Simulation summary

amorphous InGaZnO4 (cooled at 270 K/ps), Ga atom (bonded to 4 O; 3.17 Å from the defect) at interstitial H (charge -1; as H on metal; nearest metals Zn at 1.6 Å, In at 1.8 Å, Zn at 3.0 Å, Ga at 3.2 Å and In at 3.3 Å) | DFT (r2SCAN) (remark: not checked against measurements; a learned potential made the glass; usually not the lowest form at this charge; includes a lasting rearrangement of the glass; without the cell's charged background, about 0.2 eV higher per unit of positive charge; with the core hole its sign may differ) | initial-state gallium 1s core-electron binding energy minus its mean value in the film without defects -0.33 eV | change in the atom's initial-state Ga 1s binding energy on introducing the defect -0.15 eV